DFT results

| Compound | Symmetry | Theory | Result | measured |
|---|---|---|---|---|
| Mn2Mo3O8 | P63mc | r2SCAN+U | density 5.82 g cm⁻³; energy above the lowest-energy combination of other phases 64 meV atom⁻¹ | density = 5.85 g/cm³ (X-ray lattice constants) |
| half-Heusler NiVSb | - | DFT-r2SCAN | density 7.61 g cm⁻³; energy above the lowest-energy combination of other phases 36 meV atom⁻¹; atomisation energy per atom 4.18 eV per atom; DOS at EF 0.59 per eV per atom | - |